* K2InGaSn4 in P212121, (102) surface: r2SCAN+rVV10 (remark: may be polar) surface energy γ 0.62 J/m^2
* chalcopyrite ZnSiP2 in I-42d, (101) surface: r2SCAN surface energy γ 1.14 J/m^2
* ScVCoB6 in Pbam, (001) surface, no spin: r2SCAN surface energy γ 3.32 J/m^2
* Cu3Sn2Si3P6 in I-43m, (110) surface: PBEsol (remark: may be polar) surface energy γ 0.92 J/m^2
* ScZrTi in P-6m2, (11-22) surface: r2SCAN+rVV10 surface energy γ 1.81 J/m^2
* BeSiO3 in Aem2, (001) surface: r2SCAN surface energy γ 1.48 J/m^2
* WNiB2 in C2/m, (11-2) surface, no spin: r2SCAN surface energy γ 2.32 J/m^2
* alpha-MgAgSb, (100) surface: r2SCAN (remark: may be polar) surface energy γ 0.63 J/m^2
* Rb2TiMo3O12 in C2, (110) surface: r2SCAN surface energy γ 0.24 J/m^2
* Sc4ZrP5 in P63/mmc, (10-17) surface: r2SCAN surface energy γ 1.45 J/m^2
* Sc2CoNi in Fm-3m, (111) surface: r2SCAN+rVV10 surface energy γ 2.13 J/m^2
* Ag3Sn2Ge3P6 in I-43m, (411) surface: r2SCAN+rVV10 (remark: perhaps lowered by a distortion) surface energy γ 1.10 J/m^2
* KNaSb2Se2S2 in P1, (001) surface: r2SCAN+rVV10 surface energy γ 0.25 J/m^2
* KLuO2 in R-3m, (0001) surface: r2SCAN surface energy γ 0.82 J/m^2
* LiLa3Y3Al3Se14 in P1, (100) surface: r2SCAN+rVV10 surface energy γ 0.74 J/m^2
* AgCdInS3 in Cm, (100) surface: r2SCAN+rVV10 (remark: may be polar) surface energy γ 0.66 J/m^2
* defect chalcopyrite HgAl2Te4, (101) surface, another cut: r2SCAN+rVV10 surface energy γ 0.47 J/m^2
* HfTaAs2 in P-6m2, (21-30) surface: r2SCAN+rVV10 surface energy γ 2.04 J/m^2
* zincblende AgI, (110) surface: r2SCAN+rVV10 surface energy γ 0.18 J/m^2
* CsSbP2S6 in P3, (10-12) surface: r2SCAN+rVV10 (remark: perhaps lowered by a distortion) surface energy γ 0.32 J/m^2
* TiPdPb in Pnma, (301) surface: PBEsol surface energy γ 1.30 J/m^2
* DyNi3Al9 in R32, (11-26) surface, no spin: r2SCAN surface energy γ 1.80 J/m^2
* orthorhombic CaF2, (011) surface: r2SCAN surface energy γ 0.66 J/m^2 [experiment: CaF2 (fluorite, Fm-3m): surface energy = 0.45 J/m² (controlled cleavage)]
* NaCuO2 in Amm2, (100) surface: r2SCAN+U surface energy γ 0.90 J/m^2
* GdFePd6 in Fm-3m, (111) surface: r2SCAN surface energy γ 1.41 J/m^2
* OF in C2, (001) surface: r2SCAN+rVV10 surface energy γ 0.08 J/m^2
* SrAg2Sn2 in I4/mmm, (104) surface: r2SCAN surface energy γ 0.70 J/m^2
* LiTa3O8 in C2/c, (010) surface: r2SCAN surface energy γ 1.21 J/m^2
* VO2F in Cc, (310) surface: r2SCAN (remark: may be polar) surface energy γ 0.47 J/m^2
* AgCdSbSe4 in I-4, (100) surface: r2SCAN+rVV10 surface energy γ 0.35 J/m^2
* W3B2C2 in P63/mmc, (10-11) surface: r2SCAN surface energy γ 3.74 J/m^2
* NaThSb2 in Pbcm, (010) surface: r2SCAN+rVV10 surface energy γ 0.58 J/m^2